Simulation summary

| Compound | System | Method | Remark | ΔE$_{TS}$ relative to the clean surface (gas-phase reference for both) [eV] |
|---|---|---|---|---|
| the reaction Ru(CH2CHCHCH2)(PhEt)* → Ru(cyclo[C(CH2CH2)CHCHCHCHCH])(CH2CHCHCH2)* + H* on Ru(10-15) precovered with 5.9 CO per nm² | 1.69 nm² cell, PhEt: ethylbenzene | optB88-vdW//rev-vdW-DF2 | the same calculation in rev-vdW-DF2 missed its lab check on clean surfaces' barriers | 0.83 |
| reaction Ir(C2H4)2(acac)* → Ir(CH3C(O)CC(CH3)O)(C2H4)2* + H* on Ir(111) precovered with 6.2 CH3 per nm² | 1.61 nm² cell, acac: acetylacetonate | RPBE//rev-vdW-DF2 | it binds differently on the clean surface | 3.33 |